Q: What does DFT-r2SCAN give for Cu₂HgPbS₃Se (space group Cc, monoclinic)?
A: The calculated electronic band gap is 0.0 eV.

Task: estimate the DFT-PBEsol result for SrCuSeF (space group P4/nmm, tetragonal) (using the SrCuSF cell parameters) (remark: doubtful).
Answer: hole eff. mass (directional harmonic avg.) 0.591 m_e

Task: estimate the GFN1-xTB (tight binding) result for Sn5Si3 (space group P-4m2).
Answer: cell volume per atom 29 Å³/atom

Q: What does DFT-r2SCAN give for VGeO₄ (space group Cmmm, orthorhombic)?
A: The magnetic moment per atom is 0.2 Bohr magnetons per atom.